DFT results

According to r2SCAN meta-GGA, a neutral In vacancy (site 3 of 4) in In7NP6 in Imm2 (28-atom cell) (remark: doubtful: the result may have an error that comes from the set-up or the analysis) has an average outward breathing displacement of the defect's nearest neighbours of 0.400 Å.